Calculated properties

Compound  System  Method  Remark  Energy change on moving Y from the middle of the film to this layer (negative if favorable) [eV per Y]
a free-standing (-111) film of 6 cation layers cut from monoclinic (P21/c) ZrO2  2×1 cell, bare, doped with 2 Y for Zr and 1 O vacancy per 89 Å² cell, dopants in the second cation layer  r2SCAN on r2SCAN+rVV10 geometries  the same calculation in r2SCAN+rVV10 missed its lab check; includes a move of the O vacancy to the surface  -0.298
slab model of the monoclinic Hf0.5Zr0.5O2 (-111) surface (P21/c, free-standing, 6 cation layers)  Hf and Zr in alternate planes, with 2 H2O taken up on each face, doped with 2 Y for Hf and 1 O vacancy per 44 Å² cell, dopants in the second cation layer at the face with the higher vacuum level before doping  PBEsol on r2SCAN+rVV10 geometries  the same calculation in r2SCAN+rVV10 missed its lab check  -0.155